Crystal	Method	Remark	Migration energy of the Pd–vacancy pair on Ru sites along [0001] [eV]	Migration energy of the Pd–vacancy pair on Ru sites along [4-510] [eV]	Em of the Pd interstitial/interstitialcy along [0001] [eV]
Pd diffusion along the Σ7 (21-30)[0001] symmetric tilt grain boundary in hcp Ru	RPBE	the same calculation in r2SCAN missed its lab check	1.87	2.56	1.93